According to r2SCAN, F on Ge's site in GeSi3 (space group P-4m2) (an ordered alloy) (remark: this charge state isn't settled) has a distance from the F atom to its nearest neighbour, Si (charge -1) of 1.65 Å and a displacement of the F atom from the lattice site (charge -1) of 1.09 Å.

According to HSE06, fluorine at an interstitial site in zircon-type hafnium orthosilicate has a distance from the F atom to its nearest neighbour, Si (charge +2) of 1.63 Å, a distance from the F atom to its nearest neighbour, Si (charge +1) of 1.62 Å and a distance from the F atom to its nearest neighbour, Si (charge -1) of 1.84 Å.